## CuAu-ordered AsGa₂Sb
PBEsol results
mixing energy relative to GaSb and GaAs in the F4̄3m structure: 28.00 meV per atom